First-principles data

| Formula | Space group | Case | Method | Calculated band gap [eV] | measured |
|---|---|---|---|---|---|
| SrMg2P2O8 | No. 147 | - | DSH | 9.41 | - |
| PbLaAlS4 | No. 11 | same cell size and shape as BaLaAlS4 | M11 | 7.85 | - |
| HfVSe3Te | No. 156 | - | rVV10+SOC | 0.00 | - |
| ordered Sr0.5Ca0.5B2C2 | No. 97 | - | hybrid DFT (HSE06) | 0.95 | - |
| Nb8CuNi3Ga12 | No. 166 | - | DFT (PBEsol) | 0.00 | - |
| Lu2FeGaC | No. 123 | - | HISS | 0.00 | - |
| CoPtCu6 | No. 187 | same cell size and shape as CoPtNi6 | HISS | 0.00 | - |
| TaTiNb5Pd | Immm | -2.4% uniaxial strain along [100] | DFT (r2SCAN) | 0.00 | - |
| Fe5Pt4Pd | Pmmm | at 4 GPa | PBEsol+DMFT | 0.00 | - |
| Ag6Bi2SC4O16 | Fd-3 | on the lattice of Na6Bi2SC4O16 | hybrid DFT (HSE06) | 0.00 | - |
| CoNiCu3Al5 | No. 8 | - | DFT (r2SCAN) | 0.00 | - |
| Mn3CoIn4 | No. 123 | same cell size and shape as Mn3CoSn4 | PBEsol+DMFT | 0.00 | - |
| ZrPt5Co2 | No. 139 | - | DFT (r2SCAN) | 0.00 | - |
| Ba2TaPt4Si3 | P-4m2 | - | hybrid DFT (HSE06) | 0.00 | - |
| Ni3Se | No. 63 | - | DFT (PBEsol) | 0.00 | - |
| CdI2-type tin(IV) selenide | - | (10-10) biaxial strain, ε = +1.5% | DFT (LDA) | 0.54 | unstrained SnSe2 (CdI2 type (C6), P-3m1): band gap = 1.0 eV (indirect) |
| C13H10N4Te5 | No. 5 | - | RS-DDH | 2.37 | - |
| cadmium(II) fluoride | No. 62 | (010) biaxial strain, ε = +3% | DD-r2SCANH | 6.83 | unstrained CdF2 (Fm-3m): band gap = 8.0 eV (approximate) |
| Ga5As2Sb3 | I-4m2 | +2.4% uniaxial strain along [110] | r2SCANh | 0.67 | - |
| HfMo2Se4Te2 | No. 8 | - | DFT (r2SCAN) | 0.00 | - |
| AuCuFe2O4 | No. 187 | - | PBEsol+SOC | 0.00 | - |
| Pb4CdS3Se2 | No. 160 | (11-20) biaxial strain, ε = +1.5% | hybrid DFT (HSE06) | 0.99 | - |
| NaScPb2O6 | No. 146 | - | vdW-DF-C09 | 0.87 | - |
| LaCuAl | No. 187 | same cell size and shape as LaPdAl | hybrid DFT (HSE06) | 0.00 | - |
| Ba3Cu6SiGe2 | No. 12 | (001) biaxial strain, ε = +2.25% | DFT (r2SCAN) | 0.00 | - |
| ordered Ga0.5Al0.5P0.5As0.5 | No. 25 | (100) biaxial strain, ε = +2.25% | QSGW | 1.97 | - |
| carbon oxysulfide | No. 160 | at 6 gigapascals | r2SCAN+D3(BJ) | 4.32 | - |
| PdO2F2 | No. 2 | at 0.5 gigapascals | DD-RSH-CAM | 3.26 | - |
| PbCd2SnS4 | No. 47 | - | hybrid DFT (HSE06) | 0.00 | - |
| ordered PbZn0.5Hg0.5Te2 | No. 10 | at 3 gigapascals | DFT (r2SCAN) | 0.00 | - |
| ordered Tl2S0.5Se0.5 | No. 12 | (010) biaxial strain, ε_∥ = -2.4%, ε_⊥ = 0 | hybrid DFT (HSE06) | 0.00 | - |
| ordered CdSe0.5Te0.5 | No. 156 | strained +1.5% in shear between [0001] and [11-20] | RS-DDH | 1.08 | - |